First-principles data

compound & symmetry & method & enthalpy of formation [eV atom⁻¹] & experiment \\
\hline
rock-salt EuS & Fm-3m & B3LYP & -2.4 & formation enthalpy = -106.7 kcal/mol (298 K) \\
In6S7 & P21/m & LAK & -0.8 & - \\
Heusler Pd$_{2}$ZrAl & - & r²SCAN+D4 & -0.8 & - \\
BaLa$_{2}$ZnO$_{5}$ & I4/mcm & r²SCAN0 & -3.1 & - \\